DFT results

rev-vdW-DF2 run on hydroxylated monoclinic HfO2(001), with 7.6 bridging OH per nm², band of the Hf-O stretch of OH bonded to two Hf (mixed with the antisymmetric Hf-O stretch of O bonded to three Hf; bend of OH bonded to two Hf; one mode per cell) at the reacting site before the step O-H* + (O)2HfCl2* → (O)3HfCl* + HCl (earlier: HfCl4 binds at O-H and loses Cl as HCl, then the grafted group loses Cl as HCl to another O-H; one surface proton had also moved), 1.1 nm² cell (remark: not checked against measurements; less sure, as it couples to atoms that were held) finished: per-cell infrared absorption intensity for light polarized normal to the surface = 15 km/mol